DFT results

Task: estimate the r2SCAN+rVV10 result for the reaction HBr(g) → HBr(surface, split or whole) on pristine rutile SnO2(110) after adsorption of 3.1 HBr/nm² (lateral cell area of 1.29 nm²) (remark: not checked against measurements; sensitive to the slab's thickness).
Answer: mean energy change of the reaction on going from zero to this coverage -2.47 eV and avg. reaction energy, initial coverage 2.3 nm⁻², final coverage as stated -2.09 eV

Task: estimate the RPBE//r2SCAN+rVV10 result for the reaction 1/2 O2(g) → O(surface) on O/H-Ge(111) (one H atop every surface Ge, 21.7 O per nm²) (lateral cell area of 1.25 nm²) (remark: r2SCAN+rVV10 missed its lab check on metals; a rebuilt layer, which a real surface needn't reach).
Answer: mean energy change of the reaction on going from zero to this coverage -2.18 eV and avg. reaction energy, initial coverage 14.4 nm⁻², final coverage as stated -2.27 eV